Computed values

Al on N's site in a stack of amorphous Ta2O5 between TiN(001) electrodes with 5.2 more O per nm², 1.5 Å from the electrode's outer plane at interface 1, at a site bonded to 5 Ti, 8.6×10¹³ per cm²
functional: LAK
remark: one site in one model; the defect moves or rebonds away from this site; includes a wider rearrangement of the stack; only its sign was checked against measurements
change in electron barrier height, ΔΦ_B,n (positive = higher EWF): -0.53 eV

Ge on Hf's site in a stack of monoclinic HfO2(010) between Mo(110) electrodes with 5.6 more O per nm², 2.8 Å from the electrode's outer plane at interface 1, at a site bonded to 7 O, 9.4×10¹³ per cm²
functional: LAK
remark: one site in one model; includes another atom's leaving its site; another form of the defect shifts it differently; only its sign was checked against measurements
change in electron barrier height, ΔΦ_B,n (positive = higher EWF): 0.37 eV